DFT results

At the r2SCAN level, the 13 O atoms (those within 4 Å of the defect) at an O vacancy holding one H (charge -1; as H on metal; the missing O was bonded to 1 In and 3 Zn; nearest metals In at 1.9 Å, Zn at 1.9 Å, Zn at 2.3 Å, Zn at 2.4 Å and Zn at 3.6 Å) in a-In-Zn-O (cation ratio In:Zn = 1:2) (remark: not checked against measurements; a learned potential made the glass; it may ionize in a larger cell; metals trap two of the electrons, and in HSE06 such forms are almost never as stable as charge +1; without the cell's charged background, about 0.2 eV higher per unit of positive charge) shows an average initial-state O 1s core-level binding energy shift relative to the same atoms in the defect-free structure of -0.02 eV. At the PBEsol on HSE06 geometries level, C on O's site next to Si on Hf's site in monoclinic HfO2 (space group P21/c) (charge +3, spin 1/2, on the O site with 3 Hf at a mean 2.08 Å, about C1 symmetry, nucleus: Hf with 7 O at 2.04 to 2.42 Å, 3.2 Å from the atom with the most spin) (remark: the isotropic part lacks core polarization) shows an A_iso(¹⁷⁷Hf) of 45.7 MHz and a ¹⁷⁷Hf dipolar HFC A_dip (A∥ = A_iso + 2A_dip) of 2.99 MHz. According to HSE06 on r²SCAN geometries, an O vacancy (charge +1; the missing O was bonded to 2 In and 1 Ga; nearest metals In at 1.9 Å, In at 2.0 Å, Ga at 2.1 Å, Ga at 2.9 Å and In at 3.5 Å) in low-density amorphous InGaZnO4 (5.24 g/cm³) (remark: not checked against measurements; a learned potential made the glass; this form is never the stable one in HSE06) has a square root of the second central moment of the full EPR spectrum due to In, Ga and H hyperfine interactions of 289.4 mT, an overall ESR hyperfine broadening from In, Ga and H nuclei (standard deviation σ, single dominant nucleus excluded) of 114.6 mT and a participation ratio (PR) of the spin density as a fraction of a roughly 170-atom cell of 0.049. At the r²SCAN-D4//ωB97X-D3(BJ) level, dissociative ionization of gaseous TaCl2Br into TaClBr + Cl⁺ + 2 e⁻ by electron impact (remark: not checked against measurements; a ground state's spin is unsure) shows a thermodynamic threshold (T = 0 K) of 17.84 eV.